Task: estimate the LC-ωPBE result for AgHg2InTeSe3 (Cm).
Answer: energy of mixing from AgHg2InSe4 and AgHg2InTe4 in the I-42m structure 7.390 meV/atom